formula; case; method; remark; result
Na atom dissolved interstitially in amorphous Na2Si2O5; charge +1, mean over cells; RPA on r2SCAN's orbitals; "not checked against measurements; a learned potential made the glass; from 1 of 2 cells"; barrier change versus r2SCAN for 10 Å migration from the most stable site 0.05 eV
otherwise H-covered Si(001)-2×1; band of the antisymmetric Si-H stretch of SiH2 bonded to two Si (one mode per cell) at the reacting site after the step Si2H6(g) → Si2H5* + H* (at the two atoms of one dimer (bare Si and bare Si)), 2.4 nm² cell; PBEsol; "not checked against measurements; the product may have lower forms"; integrated IR absorption intensity per cell, polarised along the surface normal 7.7 km/mol